Calculated properties

Within r2SCAN meta-GGA, AuPtY2 (Fm-3m) is found to have an absorptive part of the interband relative permittivity at 0.5 eV of 39, an absorptive part of the interband relative permittivity at 0.75 eV of 16, an absorptive part of the interband relative permittivity at 1 eV of 11, an absorptive part of the interband relative permittivity at 1.25 eV of 8.4, an absorptive part of the interband relative permittivity at 1.5 eV of 5.3 and an absorptive part of the interband relative permittivity at 2 eV of 4.4.
Within r2SCAN+rVV10, C11H19NO5 (P21) is found to have a C 2p orbital occupancy per atom of 2.7, an occupied C 2p band center relative to the valence band maximum of -4.73 eV, a H 1s orbital occupancy per atom of 0.7, an occupied H 1s band center relative to the valence band maximum of -4.85 eV, an O 2p orbital occupancy per atom of 4.6 and an occupied O 2p band center relative to the valence band maximum of -3.63 eV.